Compound & Space group & Case & Functional & Calculated energy gap [eV] \\
\hline
NiO$_{2}$ & P6$_{3}$mc & two-dimensional crystal, layer count 1 & HSE06+D3 & 3.14 \\
(010) Ca$_{3}$Zn$_{2}$Ge$_{4}$ surface & C2/m & 6.3 Å thin film & r²SCAN & 0.00 \\